{"formula": "Ba2SrCa15", "sg": "C2/m", "xc": "DFT (r2SCAN)", "mean Sr–neighbor distance (12 nearest neighbors) [Å]": 4.008, "mean Ba–neighbor distance (12 nearest neighbors) [Å]": 4.049}